Computed values

Formula & Symmetry & Functional & Lowest optical phonon at the zone centre (negative if imaginary) [cm⁻¹] \\
\hline
Ca3GeO5 & P-43m & rigid-ion Morse (force field) & 136.5 \\